Relaxed structures from a DFT study of Ni at the coincidence interface of Cu(111) with C-terminated 3C-SiC(-1-1-1)

They can include metastable forms and reference structures, such as a clean host or a free molecule. Learned potentials proposed many of the starting structures, and made any amorphous part.

A slab (C36Cu90NiSi36, net moment 8.8 μB), relaxed in r2SCAN with the first 31 atoms held:
163
Lattice="8.8487 2.1895 0 -6.3205 6.5684 0 0 0 35.66" pbc="T T F"
C 0.001 0 13.914
C 5.888 1.47 13.917
C -2.095 2.189 13.915
C 0.859 2.925 13.917
C 3.794 3.649 13.915
C -1.263 5.109 13.92
C 1.683 5.848 13.915
C 4.634 6.553 13.917
C -3.376 7.29 13.915
Si -0.4 1.71 14.564
Si 2.542 2.425 14.586
Si 5.479 3.177 14.586
Si -2.523 3.885 14.578
Si 0.427 4.629 14.578
Si 3.36 5.345 14.586
Si -4.638 6.062 14.564
Si -1.692 6.812 14.578
Si 1.25 7.555 14.564
Cu 0.001 0 16.609
Cu 1.297 2.202 16.744
Cu 6.296 2.211 16.744
Cu 3.789 6.535 16.744
Cu -1.202 2.198 16.786
Cu 3.759 2.184 16.779
Cu 2.542 4.412 16.779
Cu 5.08 4.352 16.779
Cu -3.814 6.511 16.786
Cu 1.227 6.617 16.786
Cu -2.509 4.326 16.877
Cu 0.038 4.421 16.877
Cu -1.317 6.58 16.877
C 0.001 0 6.499
C 2.951 0.73 6.499
C -2.106 2.189 6.499
C 0.844 2.92 6.499
C 3.794 3.649 6.499
C -4.212 4.379 6.499
C -1.263 5.109 6.5
C 1.687 5.838 6.499
C -0.42 8.027 6.499
Si -0.42 1.703 6.935
Si 2.529 2.433 6.936
Si 5.479 3.162 6.936
Si -2.526 3.892 6.936
Si 0.423 4.622 6.936
Si 3.373 5.352 6.935
Si -4.633 6.082 6.935
Si -1.685 6.811 6.936
Si 1.266 7.541 6.935
C -0.42 1.703 8.879
C 2.529 2.434 8.88
C 5.479 3.161 8.88
C -2.526 3.891 8.88
C 0.423 4.623 8.88
C 3.374 5.352 8.88
C -4.633 6.082 8.879
C -1.685 6.811 8.88
C 1.265 7.541 8.879
Si 1.265 1.216 9.494
Si 4.213 1.946 9.496
Si 7.165 2.676 9.494
Si -0.84 3.406 9.497
Si 2.109 4.137 9.496
Si 5.059 4.864 9.496
Si -2.948 5.594 9.497
Si 0 6.326 9.497
Si 2.951 7.055 9.494
C 1.266 1.216 11.39
C 4.211 1.945 11.392
C 7.165 2.676 11.39
C -0.837 3.407 11.393
C 2.11 4.139 11.392
C 5.061 4.863 11.392
C -2.949 5.591 11.393
C -0.001 6.329 11.393
C 2.951 7.055 11.39
Si 0.001 0 12.015
Si 5.897 1.464 12.023
Si -2.1 2.19 12.022
Si 0.85 2.92 12.023
Si 3.794 3.649 12.023
Si -1.262 5.109 12.028
Si 1.684 5.843 12.022
Si 4.634 6.563 12.023
Si -3.372 7.293 12.022
Cu 0.017 1.449 18.833
Cu -5.071 5.825 18.832
Cu 1.262 8.043 18.832
Cu 2.539 1.444 18.87
Cu 5.059 1.477 18.89
Cu -1.25 3.643 18.899
Cu 1.282 3.634 18.889
Cu 3.793 3.646 18.887
Cu 6.326 3.66 18.87
Cu -2.537 5.825 18.9
Cu -0.004 5.848 18.901
Cu 2.514 5.834 18.87
Cu 5.038 5.827 18.889
Cu 1.26 0.717 20.917
Cu -2.533 2.914 20.943
Cu 0.007 2.904 20.936
Cu 2.534 2.903 20.945
Cu 5.058 2.921 20.945
Cu 7.587 2.915 20.918
Cu -3.808 5.099 20.937
Cu 1.262 5.098 20.946
Cu 3.779 5.099 20.945
Cu -2.528 7.291 20.945
Cu 0.001 7.301 20.94
Cu 2.52 7.295 20.917
Cu -1.267 5.1 20.952
Cu -1.269 2.176 22.995
Cu 1.26 2.172 22.996
Cu 3.791 2.176 23.005
Cu 6.32 2.181 23
Cu -2.541 4.368 23
Cu -0.007 4.364 23
Cu 2.519 4.364 23.007
Cu 5.048 4.37 23.003
Cu -3.804 6.555 22.998
Cu -1.269 6.559 23
Cu 1.258 6.558 22.997
Cu 3.777 6.556 22.998
Cu 2.521 8.745 22.992
Cu -0.009 1.445 25.058
Cu 2.518 1.444 25.063
Cu 5.051 1.446 25.064
Cu -1.277 3.635 25.062
Cu 1.251 3.634 25.064
Cu 3.78 3.637 25.064
Cu 6.311 3.636 25.062
Cu -5.074 5.82 25.069
Cu -2.54 5.825 25.063
Cu -0.011 5.825 25.061
Cu 2.515 5.831 25.07
Cu 5.043 5.826 25.06
Cu 1.262 8.011 25.069
Cu 1.247 0.698 27.114
Cu -2.545 2.899 27.117
Cu -0.016 2.897 27.117
Cu 2.511 2.896 27.118
Cu 5.041 2.901 27.117
Cu 7.575 2.891 27.114
Cu -3.815 5.089 27.116
Cu -1.278 5.088 27.118
Cu 1.254 5.095 27.116
Cu 3.771 5.097 27.115
Cu -2.537 7.278 27.119
Cu -0.001 7.279 27.117
Ni 2.514 7.277 27.122
Cu 1.255 6.548 29.141
Cu 3.774 6.549 29.14
Cu 2.514 8.731 29.138
Cu -1.279 2.166 29.157
Cu 1.248 2.165 29.158
Cu 3.778 2.167 29.16
Cu 6.302 2.17 29.157
Cu -2.544 4.357 29.158
Cu -0.014 4.357 29.159
Cu 2.512 4.352 29.159
Cu 5.039 4.359 29.158
Cu -3.8 6.548 29.159
Cu -1.274 6.546 29.16

A slab (C36Cu90NiSi36, net moment 8.8 μB), relaxed in r2SCAN with the first 31 atoms held:
163
Lattice="8.8487 2.1895 0 -6.3205 6.5684 0 0 0 35.66" pbc="T T F"
C 0.001 0 13.914
C 5.888 1.47 13.917
C -2.095 2.189 13.915
C 0.859 2.925 13.917
C 3.794 3.649 13.915
C -1.263 5.109 13.92
C 1.683 5.848 13.915
C 4.634 6.553 13.917
C -3.376 7.29 13.915
Si -0.4 1.71 14.564
Si 2.542 2.425 14.586
Si 5.479 3.177 14.586
Si -2.523 3.885 14.578
Si 0.427 4.629 14.578
Si 3.36 5.345 14.586
Si -4.638 6.062 14.564
Si -1.692 6.812 14.578
Si 1.25 7.555 14.564
Cu 0.001 0 16.609
Cu 1.297 2.202 16.744
Cu 6.296 2.211 16.744
Cu 3.789 6.535 16.744
Cu -1.202 2.198 16.786
Cu 3.759 2.184 16.779
Cu 2.542 4.412 16.779
Cu 5.08 4.352 16.779
Cu -3.814 6.511 16.786
Cu 1.227 6.617 16.786
Cu -2.509 4.326 16.877
Cu 0.038 4.421 16.877
Cu -1.317 6.58 16.877
C 0.002 0 6.5
C 2.951 0.73 6.5
C -2.106 2.189 6.5
C 0.844 2.92 6.5
C 3.794 3.649 6.5
C -4.212 4.379 6.5
C -1.263 5.109 6.501
C 1.687 5.838 6.5
C -0.42 8.027 6.5
Si -0.42 1.703 6.936
Si 2.529 2.433 6.936
Si 5.479 3.162 6.936
Si -2.526 3.892 6.937
Si 0.423 4.622 6.937
Si 3.373 5.352 6.936
Si -4.633 6.082 6.936
Si -1.684 6.811 6.937
Si 1.266 7.541 6.936
C -0.42 1.703 8.88
C 2.529 2.433 8.88
C 5.479 3.161 8.88
C -2.526 3.891 8.881
C 0.423 4.623 8.881
C 3.374 5.352 8.88
C -4.633 6.082 8.88
C -1.685 6.811 8.881
C 1.265 7.541 8.88
Si 1.265 1.216 9.495
Si 4.214 1.946 9.496
Si 7.165 2.676 9.495
Si -0.84 3.406 9.497
Si 2.109 4.137 9.496
Si 5.059 4.864 9.496
Si -2.948 5.593 9.497
Si 0 6.326 9.497
Si 2.951 7.055 9.495
C 1.266 1.216 11.39
C 4.211 1.945 11.392
C 7.165 2.676 11.39
C -0.837 3.407 11.393
C 2.11 4.139 11.392
C 5.061 4.863 11.393
C -2.949 5.591 11.393
C -0.001 6.328 11.393
C 2.951 7.055 11.39
Si 0.001 0 12.015
Si 5.897 1.464 12.023
Si -2.099 2.19 12.022
Si 0.85 2.92 12.023
Si 3.794 3.649 12.023
Si -1.262 5.109 12.028
Si 1.684 5.843 12.022
Si 4.634 6.563 12.023
Si -3.372 7.293 12.022
Cu 0.017 1.449 18.832
Cu -5.071 5.824 18.832
Cu 1.263 8.043 18.833
Cu 2.539 1.443 18.871
Cu 5.059 1.477 18.89
Cu -1.25 3.643 18.9
Cu 1.282 3.633 18.889
Cu 3.793 3.645 18.887
Cu 6.327 3.66 18.871
Cu -2.536 5.824 18.9
Cu -0.004 5.848 18.901
Cu 2.514 5.833 18.871
Cu 5.038 5.826 18.888
Cu 1.261 0.716 20.916
Cu -2.533 2.915 20.944
Cu 0.007 2.903 20.937
Cu 2.534 2.902 20.944
Cu 5.059 2.921 20.946
Cu 7.587 2.914 20.918
Cu -3.808 5.098 20.936
Cu 1.261 5.097 20.946
Cu 3.78 5.098 20.944
Cu -2.527 7.29 20.945
Cu 0.001 7.301 20.94
Cu 2.52 7.293 20.917
Cu -1.267 5.101 20.953
Cu -1.27 2.175 22.995
Cu 1.26 2.17 22.995
Cu 3.793 2.176 23.004
Cu 6.319 2.181 23
Cu -2.541 4.369 23.003
Cu -0.008 4.363 23
Cu 2.519 4.361 23.004
Cu 5.049 4.37 23.006
Cu -3.801 6.554 22.995
Cu -1.267 6.558 23.004
Cu 1.258 6.557 22.998
Cu 3.778 6.554 22.999
Cu 2.522 8.742 22.991
Cu -0.011 1.442 25.055
Cu 2.522 1.443 25.058
Cu 5.05 1.444 25.069
Cu -1.277 3.632 25.064
Cu 1.251 3.632 25.058
Cu 3.782 3.635 25.067
Cu 6.31 3.635 25.067
Cu -5.066 5.823 25.063
Cu -2.537 5.825 25.068
Cu -0.009 5.821 25.067
Cu 2.516 5.822 25.067
Cu 5.044 5.826 25.068
Cu 1.255 8.013 25.066
Cu 1.252 0.709 27.112
Cu -2.542 2.896 27.126
Cu -0.013 2.894 27.113
Cu 2.512 2.895 27.114
Cu 5.042 2.895 27.125
Cu 7.572 2.899 27.121
Cu -3.804 5.089 27.127
Cu -1.274 5.084 27.127
Cu 1.252 5.083 27.124
Cu 3.778 5.086 27.126
Cu -2.541 7.276 27.125
Cu -0.011 7.274 27.127
Cu 2.515 7.278 27.125
Ni 1.25 2.165 29.086
Cu -1.261 2.166 29.166
Cu 3.761 2.167 29.166
Cu 6.309 2.166 29.163
Cu -0.007 4.338 29.167
Cu 2.507 4.338 29.167
Cu -2.541 4.357 29.167
Cu 5.043 4.353 29.166
Cu -1.279 6.545 29.166
Cu 1.252 6.54 29.165
Cu 3.778 6.544 29.166
Cu -3.815 6.561 29.167
Cu 2.525 8.747 29.165

A slab (C36Cu91NiSi36, net moment 7.5 μB), relaxed in r2SCAN with the first 31 atoms held:
164
Lattice="8.8487 2.1895 0 -6.3205 6.5684 0 0 0 35.66" pbc="T T F"
C 0.001 0 13.914
C 5.888 1.47 13.917
C -2.095 2.189 13.915
C 0.859 2.925 13.917
C 3.794 3.649 13.915
C -1.263 5.109 13.92
C 1.683 5.848 13.915
C 4.634 6.553 13.917
C -3.376 7.29 13.915
Si -0.4 1.71 14.564
Si 2.542 2.425 14.586
Si 5.479 3.177 14.586
Si -2.523 3.885 14.578
Si 0.427 4.629 14.578
Si 3.36 5.345 14.586
Si -4.638 6.062 14.564
Si -1.692 6.812 14.578
Si 1.25 7.555 14.564
Cu 0.001 0 16.609
Cu 1.297 2.202 16.744
Cu 6.296 2.211 16.744
Cu 3.789 6.535 16.744
Cu -1.202 2.198 16.786
Cu 3.759 2.184 16.779
Cu 2.542 4.412 16.779
Cu 5.08 4.352 16.779
Cu -3.814 6.511 16.786
Cu 1.227 6.617 16.786
Cu -2.509 4.326 16.877
Cu 0.038 4.421 16.877
Cu -1.317 6.58 16.877
Ni 1.266 7.542 5.047
C 1.662 5.941 6.355
C -0.319 7.999 6.355
C 2.454 8.686 6.355
C -2.105 2.189 6.487
C 0.838 2.922 6.503
C 3.798 3.654 6.502
C -4.213 4.38 6.487
C -1.261 5.11 6.488
C -3.368 7.294 6.503
Si -0.422 1.649 6.882
Si 2.53 2.434 6.933
Si 5.507 3.115 6.882
Si -2.526 3.893 6.918
Si 0.451 4.671 6.883
Si 3.327 5.382 6.882
Si -4.688 6.083 6.882
Si -1.635 6.838 6.883
Si 1.266 7.542 7.207
C -0.42 1.695 8.855
C 2.529 2.434 8.88
C 5.484 3.154 8.855
C -2.525 3.892 8.866
C 0.428 4.632 8.855
C 3.366 5.358 8.855
C -4.642 6.082 8.855
C -1.677 6.816 8.855
C 1.266 7.542 9.023
Si 1.262 1.213 9.473
Si 4.219 1.944 9.475
Si 7.16 2.696 9.519
Si -0.832 3.405 9.46
Si 2.107 4.143 9.475
Si 5.054 4.86 9.459
Si -2.95 5.602 9.46
Si -0.015 6.313 9.522
Si 2.971 7.05 9.52
C 1.265 1.216 11.386
C 4.213 1.945 11.388
C 7.162 2.687 11.413
C -0.836 3.407 11.38
C 2.109 4.141 11.388
C 5.06 4.863 11.38
C -2.949 5.592 11.38
C -0.009 6.321 11.415
C 2.961 7.053 11.413
Si 0.003 0.002 12.009
Si 5.895 1.465 12.017
Si -2.101 2.198 12.013
Si 0.849 2.921 12.007
Si 3.795 3.65 12.007
Si -4.207 4.372 12.014
Si -1.268 5.104 12.019
Si 1.684 5.841 12.017
Si -3.371 7.292 12.006
Cu 0.018 1.451 18.831
Cu -5.07 5.826 18.831
Cu 1.263 8.044 18.831
Cu 2.539 1.446 18.87
Cu 5.059 1.477 18.89
Cu -1.25 3.643 18.9
Cu 1.283 3.636 18.889
Cu 3.793 3.647 18.887
Cu 6.326 3.66 18.87
Cu -2.536 5.826 18.9
Cu -0.003 5.849 18.901
Cu 2.516 5.834 18.869
Cu 5.039 5.827 18.889
Cu 1.262 0.718 20.914
Cu -2.531 2.916 20.943
Cu 0.009 2.905 20.936
Cu 2.535 2.905 20.944
Cu 5.059 2.923 20.945
Cu 7.589 2.917 20.916
Cu -3.806 5.1 20.935
Cu 1.264 5.1 20.945
Cu 3.781 5.101 20.943
Cu -2.527 7.293 20.944
Cu 0.003 7.304 20.938
Cu 2.521 7.297 20.915
Cu -1.265 5.103 20.951
Cu -1.267 2.178 22.995
Cu 1.262 2.173 22.997
Cu 3.793 2.178 23.005
Cu 6.321 2.184 22.997
Cu -2.537 4.371 23
Cu -0.005 4.365 23
Cu 2.521 4.364 23.004
Cu 5.05 4.373 23.004
Cu -3.799 6.557 22.995
Cu -1.265 6.561 23
Cu 1.26 6.56 22.995
Cu 3.78 6.558 22.996
Cu 2.524 8.747 22.991
Cu -0.007 1.447 25.062
Cu 2.522 1.448 25.064
Cu 5.053 1.449 25.064
Cu -1.273 3.637 25.063
Cu 1.254 3.635 25.064
Cu 3.784 3.638 25.066
Cu 6.313 3.64 25.063
Cu -5.065 5.827 25.062
Cu -2.536 5.829 25.064
Cu -0.007 5.826 25.064
Cu 2.519 5.826 25.063
Cu 5.047 5.83 25.063
Cu 1.258 8.017 25.062
Cu 1.254 0.711 27.119
Cu -2.541 2.902 27.12
Cu -0.013 2.899 27.121
Cu 2.516 2.901 27.121
Cu 5.046 2.901 27.12
Cu 7.573 2.901 27.119
Cu -3.802 5.092 27.121
Cu -1.274 5.09 27.122
Cu 1.253 5.089 27.121
Cu 3.781 5.092 27.12
Cu -2.536 7.281 27.121
Cu -0.009 7.279 27.122
Cu 2.517 7.28 27.12
Cu -1.277 2.169 29.162
Cu 1.252 2.169 29.162
Cu 3.781 2.169 29.163
Cu 6.309 2.168 29.162
Cu -2.539 4.359 29.164
Cu -0.011 4.358 29.164
Cu 2.517 4.359 29.163
Cu 5.044 4.358 29.162
Cu -3.802 6.549 29.163
Cu -1.274 6.547 29.164
Cu 1.254 6.547 29.163
Cu 3.782 6.549 29.162
Cu 2.517 8.738 29.161

A slab (C36Cu91NiSi36, net moment 4.3 μB), relaxed in r2SCAN with the first 31 atoms held:
164
Lattice="8.8487 2.1895 0 -6.3205 6.5684 0 0 0 35.66" pbc="T T F"
C 0.001 0 13.914
C 5.888 1.47 13.917
C -2.095 2.189 13.915
C 0.859 2.925 13.917
C 3.794 3.649 13.915
C -1.263 5.109 13.92
C 1.683 5.848 13.915
C 4.634 6.553 13.917
C -3.376 7.29 13.915
Si -0.4 1.71 14.564
Si 2.542 2.425 14.586
Si 5.479 3.177 14.586
Si -2.523 3.885 14.578
Si 0.427 4.629 14.578
Si 3.36 5.345 14.586
Si -4.638 6.062 14.564
Si -1.692 6.812 14.578
Si 1.25 7.555 14.564
Cu 0.001 0 16.609
Cu 1.297 2.202 16.744
Cu 6.296 2.211 16.744
Cu 3.789 6.535 16.744
Cu -1.202 2.198 16.786
Cu 3.759 2.184 16.779
Cu 2.542 4.412 16.779
Cu 5.08 4.352 16.779
Cu -3.814 6.511 16.786
Cu 1.227 6.617 16.786
Cu -2.509 4.326 16.877
Cu 0.038 4.421 16.877
Cu -1.317 6.58 16.877
Ni 5.058 4.866 5.135
C 3.85 3.703 6.357
C 6.669 4.4 6.358
C 4.656 6.493 6.357
C 5.897 1.471 6.547
C 0.844 2.922 6.47
C -1.272 5.1 6.547
C 1.7 5.835 6.547
C -3.367 7.298 6.469
C 2.528 8.756 6.469
Si -0.478 1.72 6.831
Si 2.574 2.475 6.832
Si -4.618 6.022 6.831
Si 0.424 4.618 6.946
Si -1.688 6.813 6.946
Si 1.269 7.544 6.945
Si 5.475 3.18 7.015
Si -2.539 3.879 7.016
Si 3.391 5.347 7.015
C -0.434 1.707 8.822
C 2.54 2.444 8.822
C -4.63 6.068 8.822
C 5.478 3.163 8.918
C -2.527 3.89 8.919
C 0.424 4.621 8.892
C 3.376 5.352 8.918
C -1.688 6.812 8.892
C 1.268 7.543 8.89
Si 1.266 1.216 9.416
Si 4.206 1.95 9.49
Si 7.169 2.684 9.488
Si -0.84 3.398 9.491
Si 2.113 4.13 9.49
Si 5.06 4.864 9.526
Si -2.957 5.594 9.491
Si 0 6.326 9.494
Si 2.959 7.059 9.488
C 1.266 1.216 11.355
C 4.206 1.945 11.396
C 7.17 2.679 11.394
C -0.833 3.403 11.396
C 2.109 4.134 11.396
C 5.061 4.863 11.418
C -2.954 5.594 11.396
C -0.001 6.329 11.396
C 2.953 7.06 11.394
Si 0.006 0.005 12
Si 5.897 1.466 12.012
Si -2.097 2.19 12.02
Si 0.852 2.913 12.008
Si 3.792 3.647 12.021
Si -1.264 5.107 12.017
Si 1.686 5.843 12.012
Si 4.634 6.566 12.02
Si -3.378 7.295 12.008
Cu 0.017 1.449 18.831
Cu -5.07 5.825 18.831
Cu 1.263 8.043 18.832
Cu 2.538 1.445 18.87
Cu 5.059 1.476 18.89
Cu -1.25 3.643 18.9
Cu 1.282 3.635 18.89
Cu 3.793 3.645 18.887
Cu 6.326 3.659 18.87
Cu -2.536 5.825 18.9
Cu -0.003 5.848 18.901
Cu 2.515 5.833 18.87
Cu 5.039 5.826 18.889
Cu 1.262 0.716 20.914
Cu -2.532 2.914 20.943
Cu 0.008 2.903 20.936
Cu 2.535 2.903 20.944
Cu 5.059 2.921 20.945
Cu 7.589 2.916 20.916
Cu -3.807 5.099 20.935
Cu 1.263 5.098 20.945
Cu 3.78 5.099 20.943
Cu -2.527 7.291 20.944
Cu 0.002 7.302 20.939
Cu 2.521 7.295 20.916
Cu -1.265 5.101 20.952
Cu -1.268 2.176 22.995
Cu 1.261 2.17 22.997
Cu 3.792 2.176 23.004
Cu 6.32 2.182 22.997
Cu -2.538 4.368 23
Cu -0.006 4.363 23
Cu 2.52 4.361 23.004
Cu 5.049 4.37 23.004
Cu -3.8 6.555 22.995
Cu -1.266 6.558 23.001
Cu 1.259 6.557 22.996
Cu 3.779 6.556 22.997
Cu 2.523 8.745 22.991
Cu -0.008 1.444 25.062
Cu 2.521 1.445 25.064
Cu 5.051 1.446 25.065
Cu -1.275 3.634 25.063
Cu 1.253 3.632 25.064
Cu 3.783 3.635 25.066
Cu 6.312 3.637 25.063
Cu -5.066 5.824 25.062
Cu -2.537 5.826 25.064
Cu -0.008 5.824 25.064
Cu 2.518 5.823 25.063
Cu 5.045 5.827 25.063
Cu 1.257 8.014 25.062
Cu 1.253 0.708 27.119
Cu -2.542 2.899 27.12
Cu -0.014 2.896 27.121
Cu 2.515 2.898 27.121
Cu 5.045 2.898 27.12
Cu 7.572 2.898 27.119
Cu -3.803 5.089 27.121
Cu -1.276 5.087 27.122
Cu 1.252 5.086 27.121
Cu 3.78 5.089 27.12
Cu -2.538 7.278 27.122
Cu -0.01 7.276 27.122
Cu 2.516 7.277 27.12
Cu -1.278 2.166 29.162
Cu 1.251 2.166 29.162
Cu 3.779 2.166 29.163
Cu 6.308 2.165 29.162
Cu -2.54 4.356 29.164
Cu -0.013 4.355 29.164
Cu 2.516 4.356 29.163
Cu 5.043 4.355 29.162
Cu -3.804 6.546 29.163
Cu -1.275 6.544 29.164
Cu 1.253 6.544 29.163
Cu 3.781 6.546 29.162
Cu 2.516 8.735 29.162
